Computed values

Within HSE06//r2SCAN+rVV10, initially bare MgO(100), after adsorbing 8.5 HCl per nm² (1.41 nm² cell) (remark: a rebuilt layer, which a real surface needn't reach) is found to have a highest occupied energy level in the top half of the slab with respect to vacuum of -8.43 eV and a lowest unoccupied state in the upper half of the slab, referenced to the vacuum level of -2.33 eV.